## Sb(0001) on ZrO2-ended BaZrO₃(001)
r2SCAN+rVV10 results
remark: this method failed a lab check: a work of adhesion's change between two substrates
work of interfacial separation per unit area: 0.40 J/m^2
work of adhesion Wad (at most 2γ_metal): 0.40 J/m^2

## monoclinic NbSb₂(101̄) on cubic LaRh₂(111)
r2SCAN+rVV10 results
interface separation energy: 2.21 J/m^2
shortest nearest-neighbor distance across the interface: 2.52 angstrom
Φ(NbSb₂) − Φ(LaRh₂): 1.62 eV

## amorphous Nb₀.₈Ta₀.₂O₂.₅/4H-SiC stack
r2SCAN with hybrid band edges results
remark: a learned potential made the glass
valence-edge offset (barrier for holes from 4H-SiC into Nb₀.₈Ta₀.₂O₂.₅): 2.146 eV

## orthorhombic FeAl₆(111) on trigonal Ti₆O(101̄0)
r2SCAN+rVV10 results
interface separation energy: 3.68 J/m^2
shortest nearest-neighbor distance across the interface: 2.38 angstrom
Φ(FeAl₆) − Φ(Ti₆O): 1.11 eV

## V(110) on Ca-ended CaZrO3(010) (orthorhombic perovskite structure)
r2SCAN+rVV10 results
interface distance d_int: 1.29 angstrom

## NiB/Cd₂SeTe(001) Schottky contact
DFT-r2SCAN results
specific interface energy γi: 1.02 J/m^2

## interface between crystalline AgIr and amorphous ZrO₂, with 4.5 O/nm² at the interface
DFT-r2SCAN results
remark: a learned potential made the glass
electrode work function (WF) after interface cleavage: 5.630 eV
work of adhesion Wad for rigid separation: 2.351 J/m^2

## cubic GaSb(110) on top of orthorhombic Sc₂Se₃(001)
r2SCAN+rVV10 with HSE06 band edges results
hole barrier from GaSb into Sc₂Se₃: 1.00 eV
electron barrier from Sc₂Se₃ into GaSb: 0.37 eV